Ra$_2$CoB$_6$O$_{12}$ (space group R$\bar{3}$, #148) was studied in r2SCAN+U, where its Co-projected spin moment magnitude from a calculation with spin-orbit coupling equals 2.67 μ_B and its total spin moment M$_{spin}$ with spin–orbit coupling (SOC) equals 3.00 μB per formula unit.